The N_{O}-Zn_{In} associate in c-In2O3 (charge +3, spin 1/2, on the In site with 6 O at a mean 2.19 Å, about C1 symmetry, nucleus: In with 6 O at 2.11 to 2.29 Å, 3.1 Å from the atom with the most spin) was studied in HSE (remark: the isotropic part lacks core polarization), where its isotropic hyperfine coupling constant a_iso for ¹¹⁵In equals 81.7 MHz and its ¹¹⁵In anisotropic HF coupling A_aniso (A∥ = A_iso + 2A_aniso) equals 5.94 MHz.